HfTaZr2Ti4Si8 (Cm, No. 8) was studied in revTPSS (remark: doubtful: it includes the strain energy of another functional's geometry), where its energy of mixing ΔE_mix (reference states: HfZrTi2Si4 and TaZrTi2Si4, both in space group Pm) equals -1.167 meV per atom.